Calculations on HfIrAl (Pnma, No. 62) with PBEsol, quasi-harmonic to first order yield an αL (directional mean, 300 K, PBEsol) of 6.6 10⁻⁶/K, an average αL (PBEsol, 300–1000 K) of 7.1 10⁻⁶/K and a Grüneisen γ (PBEsol, 300 K) of 1.49. With PBEsol, quasi-harmonic to first order, we obtain for ZrNi4Al8 (I4/mmm, No. 139) an αL (directional mean, 300 K, PBEsol) of 11.1 10⁻⁶/K, an average αL (PBEsol, 300–1000 K) of 12.1 10⁻⁶/K, a Grüneisen γ (PBEsol, 300 K) of 1.71 and an αV BT (300 K, PBEsol) of 4.62 MPa/K.